With MACE-MPA-0 (machine-learned potential), we obtain for zinc silicate (I-42m, no. 121) a formation energy of -2.18 eV/atom. When Zn2SiO4 (R-3) is measured, the formation enthalpy is -1636.7 kJ/mol (298 K).
Calculations on ordered HfAl2.5Ga0.5 (C222, no. 21) with MACE-MPA-0 (machine-learned potential) yield a formation energy of -0.39 eV/atom.